Simulation summary

## theta-Al2O3 (C2/m), F on O's site next to interstitial H, charge -1, spin 1/2, on the O site with 3 Al at a mean 1.83 Å, about C1 symmetry
DD-PBE0 on HSE06 geometries results
remark: this charge is never the stable one
net spin on all the Al atoms: 0.57 electrons
net spin on all the F atoms: 0.07 electrons
net spin on all the H atoms: 0.03 electrons
net spin on all the O atoms: 0.33 electrons